| Formula | Symmetry | System | measured | Method | Remark | Result |
|---|---|---|---|---|---|---|
| cubic trilithium bismuthide | Fm3̄m | - | density = 5.03 g/cm³ (X-ray density), a = 6.71 Å (DO_3) | DFT-PBEsol | - | crystal density 5.202 g/cc; average nearest-neighbor distance 2.877 Å; unit-cell edge length a 6.645 Å; mean distance between the lithium site and the 8 closest atoms 2.877 Å |
| Zn₂CdMgO₄ | Amm2 | uniaxial [010] strain of +1.5% | - | r²SCAN+D3(BJ) | - | hole effective mass (harmonic mean over directions) 0.674 m₀; energy difference ΔE with respect to the unstrained lattice 0.902 meV per atom; σ (uniaxial, tension positive) 1.537 GPa |
| LiNi | Pm3̄m | - | - | MACE-MPA-0 (machine-learned potential) | without LO-TO splitting | highest-frequency Γ mode without LO–TO splitting 411 cm^-1 |
| HfSSe | P2/m | +0.5% uniaxial strain along [001] | - | HSE06@PBE | - | calculated lowest direct bandgap 1.465 eV |